| Compound | Space group | Case | Method | Work function Φ [eV] |
|---|---|---|---|---|
| CrRh4 | I4/m, #87 | (110) slab, thickness t = 8.4 Å | PBEsol | 4.69 |